formula, space group, theory, result
Sr2NiAgSi6, Amm2, PBEsol, polycrystalline longitudinal elastic wave velocity vl 5.715 km/s; vt (polycrystal) 3.231 km/s; θD^el 408.4 K
Pt4Au, I4/m, MACE-MPA-0 (machine-learned potential), lowest Γ-point phonon frequency excluding acoustic modes (imaginary reported as negative) 82.44 cm^-1